Within MACE-MPA-0 (machine-learned potential), a neutral Ni monovacancy (V_Ni) in Co5Ni (P-62m, hexagonal) (in the nickel-rich limit, using a cell of 36 atoms) is found to have a formation energy of 1.71 eV.